[rev-vdW-DF2] decomposition of chemisorbed or physisorbed AlCl3 to surface-bound AlCl2 and Cl on Al/Co-terminated CoAl(110) (remark: it probably has a faster way to split; DFT didn't follow the whole path): length of the breaking Al-Cl bond in the transition state = 2.51 Å, abs(ν_imag) at the TS, rigid slab = 80 cm-1, net charge on the adsorbate at the saddle point (Bader partitioning) = -0.38 e, ZPE(TS) − ZPE(reactant state) = -0.01 eV
[rev-vdW-DF2] Al(CH3O)Cl2(a) → Al(CH3O)Cl(a) + Cl(a) on the Al-terminated (110) face of Al3Ta: length of the breaking Al-Cl bond in the transition state = 4.23 Å, abs(ν_imag) at the TS, rigid slab = 61 cm-1, net charge on the adsorbate at the saddle point (Bader partitioning) = -1.18 e, ZPE(TS) − ZPE(reactant state) = -0.01 eV
[rev-vdW-DF2] the reaction Al(CH3CH(CH2)CH3)2Cl* → Al(CH3CH(CH2)CH3)2* + Cl* on Al-terminated γ-TiAl(110): length of the breaking Al-Cl bond in the transition state = 3.25 Å, abs(ν_imag) at the TS, rigid slab = 44 cm-1, net charge on the adsorbate at the saddle point (Bader partitioning) = -1.30 e, ZPE(TS) − ZPE(reactant state) = 0.00 eV
[rev-vdW-DF2] the reaction Al(CH3CH(CH2)CH3)2Cl* → Al(CH3CH(CH2)CH3)2* + Cl* on Al-terminated Al3Ti(110): length of the breaking Al-Cl bond in the transition state = 3.24 Å, abs(ν_imag) at the TS, rigid slab = 47 cm-1, net charge on the adsorbate at the saddle point (Bader partitioning) = -1.17 e, ZPE(TS) − ZPE(reactant state) = -0.01 eV